DFT results

Mn4O9Ta2 (P-3c1), (0001) surface plane | r2SCAN+U | IP: 4.4 eV
BaLa2O4 (Pnma), (001) surface plane | DFT-r2SCAN | IP: 4.5 eV
Ag2GeTe4Tl2 (Ibam), (001) surface plane | r2SCAN+rVV10 | IP: 4.1 eV
Mg4Mn5Te3O18 (C2/c), (10-1) surface | r2SCAN+U | IP: 4.8 eV
GeIn3O6 (R-3), (0001) surface plane | DFT-r2SCAN | IP: 4.7 eV
BrFTl (P4/mbm), (111) surface plane | r2SCAN+rVV10 | IP: 7.1 eV
BaGeTeO6 (P312), (2-1-12) surface | DFT-r2SCAN | IP: 6.6 eV
NaPZn (P4/nmm), (001) surface plane | DFT-r2SCAN | IP: 2.4 eV
FGaO (Cmmm), (010) surface plane | DFT-r2SCAN | IP: 8.0 eV
B1 CaPo, (100) surface plane | r2SCAN+rVV10 | IP: 4.7 eV
Ruddlesden-Popper O4Sr2Ti, (001) surface plane | DFT-r2SCAN | IP: 4.2 eV
CuSbS3 (R-3), (0001) surface | DFT-r2SCAN | IP: 5.9 eV
Bi2Sn3Te6 (R-3m), (0001) surface plane | r2SCAN+rVV10 | IP: 4.8 eV
Y3CuO6 (P-1), (1-10) surface | DFT-r2SCAN | IP: 6.1 eV
Mn3Ni2O8 (R-3m), (0001) surface plane | r2SCAN+U | IP: 5.5 eV
K2Mo2O7 (P-1), (001) surface plane | DFT-r2SCAN | IP: 6.7 eV
As2CdO6 (P-31m), (10-12) surface plane | DFT-r2SCAN | IP: 7.6 eV
CaLu2O4 (Cmcm), (130) surface plane | DFT-r2SCAN | IP: 4.3 eV
AlCdSSb (R3m), (11-20) surface plane | DFT-r2SCAN | IP: 5.3 eV
α-MnMoO4 (C2/m), (110) surface | DFT-r2SCAN | IP: 5.4 eV
X2-O5Sc2Si, (10-1) surface plane | DFT-r2SCAN | IP: 7.5 eV
RbTmBr4 (C2/c), (110) surface | r2SCAN+rVV10 (remark: 4f levels left out) | IP: 6.5 eV
Bi2OS2 (P4/nmm), (001) surface plane | r2SCAN+rVV10 | IP: 5.1 eV
GeIn2S (I-42d), (110) surface plane | DFT-r2SCAN | IP: 5.0 eV